Calculated properties

[HSE06] Ga2Zn3CdAg2Se8 in P1, triclinic: theoretical band gap = 1.81 eV